Crystal	Theory	Remark	Adatom–S bond length (shortest) at the lowest-barrier diffusion transition state [angstrom]	Transition-state height above the clean surface's topmost atom, for the lowest-barrier hop [angstrom]	Bader partial charge at the lowest-barrier hop's transition state [e]	abs(ms) of the adatom from Hirshfeld partitioning, saddle point of the lowest-barrier hop [Bohr magnetons]
lone Ni adatom on an octahedrally coordinated (1T) PtS2 monolayer	r2SCAN+rVV10	-	2.07	1.03	0.46	0.00
lone Co adatom on an octahedrally coordinated (1T) ZrS2 monolayer	r2SCAN+rVV10	may depend on the cell and k-mesh	2.15	0.87	0.64	1.93
Al/ML-MoS2 (single adatom) at 3% biaxial tension	r2SCAN+rVV10	may depend on the cell and k-mesh	2.53	1.88	0.97	0.00
lone Pb adatom on an octahedrally coordinated (1T) HfS2 monolayer	r2SCAN+rVV10	may depend on the cell and k-mesh	2.68	1.87	0.96	0.35